Calculated properties

[r²SCAN] Ca3Pd2Al9 [Immm]: volume-normalized absorption cross section of a small nanosphere in water (400–700 nm) = 15 μm²/μm³, volume-normalized absorption cross section of a small nanosphere in water (700–1350 nm) = 4.4 μm²/μm³
[r²SCAN] AgSiF5 [No. 15]: ∂E_g/∂p = 2.2 meV/GPa, calculated ∂E_g/∂(ln V) = -0.08 eV, calculated change in the smallest direct energy gap per unit volumetric strain = -0.79 eV, bulk modulus = 36.2 GPa
[r²SCAN+U] Eu2VF8 [No. 2]: calculated E_g (insulating spin channel) = 6.30 eV
[r²SCAN+U+rVV10] Fe2ICl6 [No. 15]: Fe 3d orbital occupancy per atom = 5.9, occupied Fe 3d band center relative to the Fermi level = -7.03 eV, I 5p orbital occupancy per atom = 5.0, occupied I 5p band center relative to the Fermi level = -1.67 eV, Cl 3p orbital occupancy per atom = 5.5, occupied Cl 3p band center relative to the Fermi level = -3.35 eV
[r²SCAN] Cu2Pt3O8 [No. 2]: absolute value of the spin moment μ_S at the Cu site (SOC included) = 0.54 μ_B
[r²SCAN] Hf2BiSb [P4mm]: minimum Hf–Sb interatomic distance = 2.92 Å, minimum Hf–Bi interatomic distance = 2.99 Å
[r²SCAN] TiNb3C4 [No. 65] (remark: metallic, and in good metals electrons carry most of the heat): electronic thermal conductivity κ_e at room temperature estimated using the Wiedemann-Franz law = 32 W/m·K, bulk modulus divided by modulus of rigidity = 1.42, longitudinal speed of sound = 9.08 km s⁻¹, shear sound velocity = 5.47 km s⁻¹, average speed of sound = 6.05 km s⁻¹, Θ_D = 811 K, minimum lattice contribution to the thermal conductivity = 2.3 W/m·K
[HSE06] MgCrF5 [P21/c]: calculated band-gap energy = 4.9 eV
[r²SCAN+rVV10] Cs2GdScSe4 [No. 164]: ab-plane effective electron mass = 0.64 m0, m_e*[001] = 0.89 m0
[r²SCAN+U] Mn3SnO8 [No. 3]: m_e*[010] = 1.0 m0, effective electron mass at 22° to the a direction = 1.5 m0, electron effective mass at 19° from [101] = 4.1 m0
[r²SCAN+rVV10] C11H7N5 [No. 9]: m_e* at 5° from the (100) plane normal = 4.7 m0, electron effective mass in a direction tilted 5 degrees from the c axis = 11 m0, m_e*[010] = 19 m0
[r²SCAN+rVV10] chalcopyrite zinc tin diarsenide: EFG V_zz (Zn) = -0.24 ×10²¹ V/m², (V_xx − V_yy)/V_zz at the Zn site = 0.00, Zn NQCC (absolute value) = 0.710 MHz, highest nuclear quadrupole resonance frequency of zinc = 0.213 MHz, EFG V_zz (Sn) = 0.39 ×10²¹ V/m², (V_xx − V_yy)/V_zz at the Sn site = 0.00
[r²SCAN+rVV10] K2SiS4 [C2/m]: energy above the convex hull = 2 meV/atom, cohesive energy (E_coh) = 3.83 eV per atom, density = 2.15 g/cm^3
[r²SCAN] Y3CoSn [No. 11]: cobalt site moment = 1.41 μ_B, tin site moment = -0.07 μ_B
[r²SCAN+rVV10] Ca4NTe2 [I4/mmm]: unscreened Drude plasma frequency ħω_p = 2.64 eV, minimum Drude plasma frequency over polarization directions = 1.39 eV, energy of the lowest plasmon mode = 1.61 eV, width of the transparent window on the high-energy side of the plasmon = 0.00 eV, solar absorptance of an opaque sample = 70 %, light transmittance τ_v of a 10 nm layer = 91 %
[r²SCAN] Ba4Ta2O9 [No. 165]: calculated band-gap energy = 4.2 eV